Simulation summary

Q: What does MS2 give for CuAgSc2S3Te (Cm) (remark: doubtful: it includes the strain energy of another functional's geometry)?
A: The E_form is -1.00 eV per atom.

Task: estimate the GGA-PBEsol result for SrGaTaS5 (C2/c).
Answer: E_form -1.12 eV per atom